Formula & Space group & Functional & Bulk modulus K [GPa] \\
\hline
Li2MoO4 & Fd-3m & DFT (PBEsol) & 71 \\
HfPt$_{2}$Ni & #139 & GAM & 185 \\
Hf2MoPt & P4/mmm & optB88-vdW & 175 \\
Be$_{2}$Zn$_{5}$S$_{4}$Se$_{3}$ & #160 & PET-MAD-S 1.6 (machine-learned potential) & 73 \\